Task: estimate the PBE0-D3(BJ) on r2SCAN+rVV10 geometries result for the reaction Hf-O + HBr → Hf-Br + H-O of one molecule with one Hf-O bond in HfAl$_2$O$_5$ with an amorphous structure (at one 2.96 Å bond picked as typical, with the attacked Hf bonded to 6 O, and the leaving O to 3 Al at angles of 74°, 77° and 136° to the bond) (remark: a learned potential made the glass).
Answer: calculated supercell bandgap at the Γ point prior to insertion of the molecule 6.62 eV

Task: estimate the HSE06 on r2SCAN geometries result for interstitial He at the C core of the basal 90° Shockley partial in SiC (space group P63mc) (4H polytype, Burgers vector 1/3⟨1-100⟩, line along ⟨11-20⟩, glide plane (0001), core structure: glide set, with the double-period reconstruction, one defect per 12.3 Å of line) (remark: the same calculation in r2SCAN missed its lab check in Si).
Answer: binding energy to the dislocation (positive = attractive) at a Fermi level 0.49 eV above the VBM 0.61 eV and binding energy to the dislocation (positive = attractive) at a Fermi level 2.91 eV above the VBM 0.61 eV